With HSE06 on r2SCAN geometries, we obtain for a Zn atom (bonded to 4 O at 1.97 to 2.14 Å) in amorphous Ga-Zn-O with Ga:Zn = 1:2 (no defects, quench #6) (remark: such values missed their lab check; a learned potential made the glass) a ⁶⁷Zn quadrupole coupling C_Q (eQV_zz/h) of 24.2 MHz.
With HSE06 on r2SCAN geometries, we obtain for a Zn atom (bonded to 5 O; to 4 O without the defect; 3.97 Å from the defect) at an O vacancy (charge +2; the missing O was bonded to 2 In and 2 Zn; nearest metals Zn at 2.3 Å, Zn at 2.4 Å, In at 2.4 Å, In at 2.7 Å and Zn at 2.9 Å) in amorphous In-Zn oxide (In:Zn = 1:5) (remark: such values missed their lab check; a learned potential made the glass) a ⁶⁷Zn quadrupole coupling C_Q (eQV_zz/h) of 30.4 MHz.
Calculations on a Zn atom (bonded to 4 O; to 5 O without the defect; 2.38 Å from the defect) at an O vacancy holding one H (charge +1; as H on metal; the missing O was bonded to 4 Zn; nearest metals Zn at 1.9 Å, Zn at 2.0 Å, Zn at 2.0 Å, Zn at 2.4 Å and Zn at 3.1 Å) in amorphous Ga-Zn-O with Ga:Zn = 1:5 with DFT-r2SCAN (remark: such values missed their lab check; a learned potential made the glass) yield a ⁶⁷Zn quadrupole coupling C_Q (eQV_zz/h) of 17.3 MHz and an asymmetry parameter η of the electric field gradient tensor of 0.19.
With HSE06 on r2SCAN geometries, we obtain for a Zn atom (bonded to 5 O at 1.96 to 2.21 Å) in amorphous Ga-Zn oxide (Ga:Zn = 1:1) (defect-free, quenched sample 3) (remark: such values missed their lab check; a learned potential made the glass) a ⁶⁷Zn quadrupole coupling C_Q (eQV_zz/h) of -13.3 MHz.
Calculations on a Zn atom (bonded to 5 O; 3.49 Å from the defect) at an O vacancy (charge 0; the missing O was bonded to 3 In; nearest metals In at 1.9 Å, In at 1.9 Å, In at 2.3 Å, Zn at 3.5 Å and Zn at 3.5 Å) in amorphous In-Ga-Zn oxide (In:Ga:Zn = 3:1:2) with DFT-r2SCAN (remark: such values missed their lab check; a learned potential made the glass; the sign means little, as η is near 1) yield a ⁶⁷Zn quadrupole coupling C_Q (eQV_zz/h) of -6.7 MHz and an asymmetry parameter η of the electric field gradient tensor of 0.97.
With HSE06 on r2SCAN geometries, we obtain for a Zn atom (bonded to 4 O; 3.53 Å from the defect) at an O vacancy (charge +2; the missing O was bonded to 2 Ga and 1 Zn; nearest metals Ga at 1.9 Å, Zn at 2.3 Å, Ga at 2.6 Å, Zn at 3.2 Å and Zn at 3.2 Å) in amorphous phase of In-Ga-Zn-O with 1:2:1 cation stoichiometry (remark: such values missed their lab check; a learned potential made the glass) a ⁶⁷Zn quadrupole coupling C_Q (eQV_zz/h) of 23.7 MHz.
With HSE06 on r2SCAN geometries, we obtain for a Zn atom (bonded to 4 O; 3.26 Å from the defect) at an O vacancy (charge 0; the missing O was bonded to 1 In, 1 Ga and 1 Zn; nearest metals Ga at 1.7 Å, Zn at 1.7 Å, In at 2.2 Å, In at 3.0 Å and Zn at 3.3 Å) in amorphous phase of In-Ga-Zn-O with 2:1:3 cation stoichiometry (remark: such values missed their lab check; a learned potential made the glass) a ⁶⁷Zn quadrupole coupling C_Q (eQV_zz/h) of 26.5 MHz.
With HSE06 on r2SCAN geometries, we obtain for a Zn atom (bonded to 4 O; 3.55 Å from the defect) at an O vacancy holding one H (charge -1; as H on metal; the missing O was bonded to 1 In, 1 Ga and 2 Zn; nearest metals Ga at 1.7 Å, Zn at 1.9 Å, Zn at 1.9 Å, In at 2.6 Å and Ga at 3.2 Å) in amorphous In-Ga-Zn oxide (In:Ga:Zn = 4:2:3) (remark: such values missed their lab check; a learned potential made the glass; metals trap two of the electrons, and in HSE06 such forms are almost never as stable as charge +1) a ⁶⁷Zn quadrupole coupling C_Q (eQV_zz/h) of -27.5 MHz.
Calculations on a Zn atom (bonded to 5 O; to 4 O without the defect; 2.72 Å from the defect) at an O vacancy holding two H (charge 0; as two H on metals; the missing O was bonded to 2 In and 1 Zn; nearest metals Zn at 2.0 Å, In at 2.2 Å, In at 2.5 Å, Zn at 2.7 Å and In at 3.5 Å) in amorphous In-Zn-O with In:Zn = 5:1 with LAK on r2SCAN geometries (remark: such values missed their lab check; a learned potential made the glass; includes a lasting rearrangement of the glass) yield a ⁶⁷Zn quadrupole coupling C_Q (eQV_zz/h) of -17.5 MHz.
With HSE06 on r2SCAN geometries, we obtain for a Zn atom (bonded to 3 O and 1 H; to 4 O without the defect; 1.69 Å from the defect) at an O vacancy holding one H (charge -1; as H on metal; the missing O was bonded to 2 In and 2 Zn; nearest metals In at 2.0 Å, Zn at 2.0 Å, In at 2.1 Å, Zn at 2.3 Å and Ga at 3.4 Å) in amorphous phase of In-Ga-Zn-O with 2:1:2 cation stoichiometry (remark: such values missed their lab check; a learned potential made the glass; it may ionize in a larger cell; metals trap two of the electrons, and in HSE06 such forms are almost never as stable as charge +1) a ⁶⁷Zn quadrupole coupling C_Q (eQV_zz/h) of 32.3 MHz.
With DFT-r2SCAN, we obtain for a Zn atom (bonded to 4 O; 3.92 Å from the defect) at interstitial H (charge -1; as a hydroxyl; nearest metals Ga at 2.3 Å, Ga at 2.5 Å, Ga at 2.5 Å, Ga at 2.9 Å and In at 3.3 Å) in amorphous phase of In-Ga-Zn-O with 1:4:1 cation stoichiometry (remark: such values missed their lab check; a learned potential made the glass; metals trap two of the electrons, and in HSE06 such forms are almost never as stable as charge +1; includes a lasting rearrangement of the glass) a ⁶⁷Zn quadrupole coupling C_Q (eQV_zz/h) of -14.8 MHz and an asymmetry parameter η of the electric field gradient tensor of 0.56.
With HSE06 on r2SCAN geometries, we obtain for a Zn atom (bonded to 4 O at 1.97 to 2.05 Å) in amorphous phase of In-Ga-Zn-O with 3:1:1 cation stoichiometry (no defects, quench #5) (remark: such values missed their lab check; a learned potential made the glass) a ⁶⁷Zn quadrupole coupling C_Q (eQV_zz/h) of 15.6 MHz.
Calculations on a Zn atom (bonded to 4 O; 2.54 Å from the defect) at interstitial H (charge +1; as a hydroxyl; nearest metals Ga at 2.4 Å, Zn at 2.5 Å, Ga at 2.7 Å, Zn at 2.8 Å and In at 2.9 Å) in amorphous phase of In-Ga-Zn-O with 1:1:2 cation stoichiometry with HSE06 on r2SCAN geometries (remark: such values missed their lab check; a learned potential made the glass) yield a ⁶⁷Zn quadrupole coupling C_Q (eQV_zz/h) of 19.7 MHz.
Calculations on a Zn atom (bonded to 4 O at 1.91 to 2.07 Å) in amorphous In-Zn-O with In:Zn = 1:2 (no defects, quench #4) with HSE06 on r2SCAN geometries (remark: such values missed their lab check; a learned potential made the glass) yield a ⁶⁷Zn quadrupole coupling C_Q (eQV_zz/h) of -20.5 MHz.
With DFT-r2SCAN, we obtain for a Zn atom (neighbours O at 1.96, 1.98, 1.98 and 2.09 Å; nearest metal Zn at 2.71 Å; 2.54 Å from the defect) at an O vacancy (charge +2; the missing O was bonded to 2 Ga and 2 Zn; nearest metals Zn at 2.1 Å, Ga at 2.5 Å, Zn at 2.5 Å, Ga at 3.3 Å and Ga at 3.3 Å) in amorphous phase of In-Ga-Zn-O with 1:3:6 cation stoichiometry (remark: such values missed their lab check; a learned potential made the glass; includes a lasting rearrangement of the glass) a ⁶⁷Zn quadrupole coupling C_Q (eQV_zz/h) of 14.0 MHz and an asymmetry parameter η of the electric field gradient tensor of 0.53.
Calculations on a Zn atom (bonded to 4 O; 3.68 Å from the defect) (the higher in coupling of 2 such) at interstitial H (charge +1; as a hydroxyl; nearest metals Zn at 2.4 Å, Zn at 2.5 Å, Zn at 2.5 Å, Zn at 2.7 Å and In at 3.2 Å) in amorphous phase of In-Ga-Zn-O with 1:1:4 cation stoichiometry with LAK on r2SCAN geometries (remark: such values missed their lab check; a learned potential made the glass) yield a ⁶⁷Zn quadrupole coupling C_Q (eQV_zz/h) of 15.1 MHz.
With HSE06 on r2SCAN geometries, we obtain for a Zn atom (bonded to 5 O at 1.93 to 2.46 Å) in amorphous Ga-Zn-O with Ga:Zn = 2:1 (no defects, quench #7) (remark: such values missed their lab check; a learned potential made the glass) a ⁶⁷Zn quadrupole coupling C_Q (eQV_zz/h) of -15.1 MHz.
With LAK on r2SCAN geometries, we obtain for a Zn atom (bonded to 4 O; 3.99 Å from the defect) at interstitial H (charge -1; as a hydroxyl; nearest metals Zn at 2.5 Å, Zn at 2.5 Å, In at 2.6 Å, In at 2.9 Å and In at 3.1 Å) in amorphous In-Zn-O with In:Zn = 1:1 (remark: such values missed their lab check; a learned potential made the glass; it may ionize in a larger cell; metals trap two of the electrons, and in HSE06 such forms are almost never as stable as charge +1; includes a lasting rearrangement of the glass) a ⁶⁷Zn quadrupole coupling C_Q (eQV_zz/h) of 26.7 MHz.
With LAK on r2SCAN geometries, we obtain for a Zn atom (with a share of the trapped electrons; neighbours O at 1.95, 2.05 and 2.06 Å; nearest metal Ga at 2.46 Å; 4.11 Å from the defect) at interstitial H (charge -1; as a hydroxyl; nearest metals Ga at 2.4 Å, Ga at 2.5 Å, Zn at 2.8 Å, Ga at 2.9 Å and Ga at 3.0 Å) in amorphous Ga-Zn-O with Ga:Zn = 5:1 (remark: such values missed their lab check; a learned potential made the glass; metals trap two of the electrons; includes a lasting rearrangement of the glass; the sign means little, as η is near 1) a ⁶⁷Zn quadrupole coupling C_Q (eQV_zz/h) of 19.2 MHz and an asymmetry parameter η of the electric field gradient tensor of 0.92.
Calculations on a Zn atom (bonded to 4 O; 3.70 Å from the defect) at an O vacancy holding one H (charge +1; as H on metal; the missing O was bonded to 1 In and 3 Zn; nearest metals Zn at 2.0 Å, Zn at 2.1 Å, In at 2.4 Å, Zn at 2.8 Å and Zn at 3.4 Å) in amorphous In-Zn-O with In:Zn = 1:3 with HSE06 on r2SCAN geometries (remark: such values missed their lab check; a learned potential made the glass) yield a ⁶⁷Zn quadrupole coupling C_Q (eQV_zz/h) of 12.8 MHz.
Calculations on a Zn atom (bonded to 5 O; to 4 O without the defect; 2.46 Å from the defect) at interstitial H (charge -1; as a hydroxyl; nearest metals Zn at 2.5 Å, In at 2.6 Å, In at 2.8 Å, In at 2.9 Å and In at 3.3 Å) in amorphous phase of In-Ga-Zn-O with 10:1:1 cation stoichiometry with HSE06 on r2SCAN geometries (remark: such values missed their lab check; a learned potential made the glass; it may ionize in a larger cell; metals trap two of the electrons, and in HSE06 such forms are almost never as stable as charge +1) yield a ⁶⁷Zn quadrupole coupling C_Q (eQV_zz/h) of -24.8 MHz.
With DFT-r2SCAN, we obtain for a Zn atom (bonded to 5 O; 3.17 Å from the defect) at an O vacancy (charge 0; the missing O was bonded to 1 In and 2 Ga; nearest metals Ga at 1.6 Å, Ga at 1.8 Å, In at 2.5 Å, Ga at 3.0 Å and Zn at 3.2 Å) in amorphous phase of In-Ga-Zn-O with 1:3:2 cation stoichiometry (remark: such values missed their lab check; a learned potential made the glass) a ⁶⁷Zn quadrupole coupling C_Q (eQV_zz/h) of 20.7 MHz and an asymmetry parameter η of the electric field gradient tensor of 0.64.
With DFT-r2SCAN, we obtain for a Zn atom (bonded to 4 O at 1.91 to 2.07 Å) in amorphous In-Zn oxide (In:Zn = 2:1) (defect-free, quenched sample 4) (remark: such values missed their lab check; a learned potential made the glass) a ⁶⁷Zn quadrupole coupling C_Q (eQV_zz/h) of -23.6 MHz and an asymmetry parameter η of the electric field gradient tensor of 0.74.
With DFT-r2SCAN, we obtain for a Zn atom (bonded to 5 O at 1.92 to 2.37 Å) in amorphous In-Ga-Zn oxide (In:Ga:Zn = 3:2:1) (defect-free, quenched sample 8) (remark: such values missed their lab check; a learned potential made the glass) a ⁶⁷Zn quadrupole coupling C_Q (eQV_zz/h) of 13.9 MHz and an asymmetry parameter η of the electric field gradient tensor of 0.69.